Simulation summary

DFT-PBEsol run on Tl2PbI3Cl (Cm) (remark: doubtful: the cell and its end members may not have kept one structure) finished: mixing energy relative to Tl₂PbI₄ and Tl₂PbCl₄ in the C2/m structure = 3.187 meV/atom